DFT results

## Ag₂SiTe₄Zn (space group I4̄2m), valence-band holes
r²SCAN+SOC results
remark: The undoped crystal's own electrons and holes change the coefficient by 10 μV/K or more up to 10¹⁸ per cm³ at 600 K and up to 10¹⁹ at 900 K, and the second set's often at heavier doping and lower temperature too. Those values, of which some even have their sign reversed, hang on the gap, and on giving electrons and holes the same relaxation time. r2SCAN usually makes a gap too narrow. HSE06 gives these bands a gap of 0.75 eV
Seebeck coefficient (1e+18 cm⁻³ doping, 600 K): 217 μV K⁻¹
Seebeck coefficient (1e+19 cm⁻³ doping, 600 K): 330 μV K⁻¹
Seebeck coefficient (1e+20 cm⁻³ doping, 600 K): 194 μV K⁻¹
Seebeck coefficient (1e+21 cm⁻³ doping, 600 K): 91 μV K⁻¹

## Mg₂O₈Te₃ (space group C2/c), electrons in the conduction band
r²SCAN+SOC results
Seebeck coefficient (1e+18 cm⁻³ doping, 600 K): -734 μV K⁻¹
Seebeck coefficient (1e+19 cm⁻³ doping, 600 K): -536 μV K⁻¹
Seebeck coefficient (1e+20 cm⁻³ doping, 600 K): -340 μV K⁻¹
Seebeck coefficient (1e+21 cm⁻³ doping, 600 K): -151 μV K⁻¹

## 2H-plumbous iodide, valence-band holes
HSE06+SOC results
Seebeck coefficient (1e+18 cm⁻³ doping, 600 K): 648 μV K⁻¹
Seebeck coefficient (1e+19 cm⁻³ doping, 600 K): 453 μV K⁻¹
Seebeck coefficient (1e+20 cm⁻³ doping, 600 K): 276 μV K⁻¹
Seebeck coefficient (1e+21 cm⁻³ doping, 600 K): 135 μV K⁻¹

## KCuO₂ (potassium cuprate(III)) (space group Cmcm), valence-band holes
r²SCAN+SOC results
remark: The undoped crystal's own electrons and holes change the coefficient by 10 μV/K or more up to 10¹⁸ per cm³ at 900 K, and the second set's often at heavier doping and lower temperature too. Those values hang on the gap, and on giving electrons and holes the same relaxation time. r2SCAN usually makes a gap too narrow. HSE06 gives these bands a gap of 2.97 eV
Seebeck coefficient (1e+18 cm⁻³ doping, 600 K): 817 μV K⁻¹
Seebeck coefficient (1e+19 cm⁻³ doping, 600 K): 618 μV K⁻¹
Seebeck coefficient (1e+20 cm⁻³ doping, 600 K): 420 μV K⁻¹
Seebeck coefficient (1e+21 cm⁻³ doping, 600 K): 225 μV K⁻¹